[PBEsol ΔSCF on r²SCAN+rVV10 geometries] chlorinated rutile TiO2(110), with 2.6 terminal Cl and 2.6 bridging Cl per nm², Ru atom (bonded to 4 O) of intact adsorbed RuO4, θ = 0.87 nm⁻² (remark: not checked against measurements; less sure, as electrons probably drifted into a level that the hole pulls down; less sure for a transition metal in a compound): ΔE_B(Ru 3d5/2) relative to Ru bound to 4 O in RuO4(g) = -2.26 eV
[r²SCAN ΔSCF on r²SCAN+rVV10 geometries] bare RuAl(110), surface Ru atom (bonded to 6 Al and 4 Ru, and to Ru of the adsorbate; level with the adsorbate-free surface's top heavy atom) beside intact adsorbed RuCp2, coverage 1.00 per nm² (remark: its lab check passed, but had no case like this; partly dissociated, with a bond stretched by over 18%; at best metastable, as a reacted form is lower): Ru 3d5/2 core-level shift with respect to the substrate line = 0.17 eV, initial-state contribution to the substrate-referenced ruthenium 3d5/2 binding-energy shift = 0.36 eV, core-hole screening contribution to the Ru 3d5/2 BE shift relative to the substrate signal = -0.19 eV
[r²SCAN ΔSCF on r²SCAN+rVV10 geometries] adsorbate-free W(110), Ru atom (bonded to 7 C, and to 3 W of the surface) of intact adsorbed (2,4-dimethylpentadienyl)(ethylcyclopentadienyl)ruthenium, θ = 0.88 nm⁻² (remark: not checked against measurements; partly dissociated, with a bond stretched by over 18%; less sure for a transition metal in a compound): core-level Ru 3d5/2 binding-energy shift (relative to Ru bonded to 10 C in gaseous Ru(EtCp)(dmpd), after adding the adsorbate-free surface's work function) = -0.76 eV